Computed values

| Formula | Symmetry | Case | Functional | Remark | Result | experiment |
|---|---|---|---|---|---|---|
| Bi2InO4F | C2/m | - | HSE06 | - | formation energy -1.45 eV/atom | - |
| Ga4Bi3As | P-43m | - | r2SCAN+rVV10 | without scattering by electrons; metallic, and in good metals electrons carry most of the heat; the lattice part leaves out scattering by electrons, so may be too high | lattice thermal conductivity along a at 300 K by the Boltzmann equation in r2SCAN 9.40 W/(m K); lattice thermal conductivity along b at 300 K by the Boltzmann equation in r2SCAN 9.40 W/(m K); lattice thermal conductivity along c at 300 K by the Boltzmann equation in r2SCAN 9.40 W/(m K); mean lattice thermal conductivity with one isotope of each element at 300 K by the Boltzmann equation in r2SCAN 9.45 W/(m K); lattice thermal conductivity in its best direction at 300 K by the Boltzmann equation in r2SCAN 9.40 W/(m K) | - |
| Ga4SbAs3 | P-43m | (110) surface | r2SCAN+rVV10 | - | surface energy 0.77 J/m2 | - |
| ZnBeSe2 | I-42d | - | r2SCAN | - | net magnetic moment 0.00 μB/atom | - |
| KB6 | Pm-3m | element: B, hole: whole | r2SCAN, with a whole hole | - | first inflection of the B K edge with a whole hole 185.9 eV; first peak of the B K edge with a whole hole 186.5 eV; cross-section at the first peak of the B K edge with a whole hole 0.566 Mb; tallest peak of the B K edge with a whole hole 194.4 eV | - |
| spinel zinc thiochromite | Fd-3m | - | r2SCAN | - | density 3.95 g/cm³; energy above competing phases -46 meV/atom; cohesive energy 3.97 eV/atom | density = 4.04 g/cm³ (kalininite) |
| V3Te2 | I4/mmm | - | r2SCAN+rVV10, from the optical spectrum | - | plasma energy of the free electrons 2.15 eV | - |
| Pd5InAs | P4/mmm | - | PBEsol | - | phonon-limited resistivity at 300 K along the best direction 8.40 μΩ cm; ratio of the highest to the lowest resistivity by direction 1.66; phonon-limited resistivity at 77 K by Ziman's formula 2.06 μΩ cm; rise of the phonon-limited resistivity with temperature at 300 K 0.353 % per K; Drude lifetime of the electrons at 300 K 40.8 fs; plasma energy in PBEsol 3.24 eV | - |
| ordered ZrSe1.5S1.5 | Pm | - | at 0 K, r2SCAN+rVV10 | - | largest clamped Pockels coefficient r 3.53 pm/V; largest clamped n³r 84.4 pm/V; largest clamped n³r over the permittivity along the field 8.77 pm/V | - |
| ZnMnSnO4 | P4122 | temperature: 300 | Boltzmann equation in PET-OMat, on a structure that the potential relaxed and DFT didn't | without scattering by spins | mean lattice thermal conductivity at 300 K by the Boltzmann equation in a learned potential 4.29 W/(m K); lattice thermal conductivity in its best direction at 300 K by the Boltzmann equation in a learned potential 4.97 W/(m K); lattice thermal conductivity in its worst direction at 300 K by the Boltzmann equation in a learned potential 3.95 W/(m K); ratio of the best direction's lattice thermal conductivity to the worst's at 300 K by the Boltzmann equation in a learned potential 1.26; mean lattice thermal conductivity with one isotope of each element at 300 K by the Boltzmann equation in a learned potential 4.31 W/(m K); lattice thermal conductivity along a at 300 K by the Boltzmann equation in a learned potential 3.95 W/(m K) | - |
| Zn5SeS4 | I-4m2 | - | r2SCAN, static, by perturbation theory | - | largest static d for like polarisations 13.62 pm/V; powder-averaged static d 9.97 pm/V | - |
| Ca3CdO4 | Cmmm | - | HSE06 | - | formation energy -2.52 eV/atom | - |
| (010)-oriented Ca2Ga3Ge surface | Pmm2 | - | r2SCAN | - | surface energy 1.08 J/m2 | - |
| Sc3SeS2 | P63mc | spin-orbit: if heavy | r2SCAN | - | resistivity at 300 K of a square wire 8 nm wide in r2SCAN, with any correction for spin-orbit coupling 60.9 μΩ cm | - |
| Cr5S8 | C2/m | - | r2SCAN | the magnetic order is undecided | net magnetic moment 0.62 μB/atom | - |
| La2SbO | P4/nmm | - | r2SCAN | - | shear modulus 35 GPa; Young's modulus 91 GPa | - |